First-principles data

| Formula | Symmetry | System | Functional | Ionisation energy [eV] |
|---|---|---|---|---|
| wurtzite Si0.5Ge0.5 (11-20) surface | P63mc | slab thickness 3.9 Å, H-passivated | r2SCAN meta-GGA | 5.71 |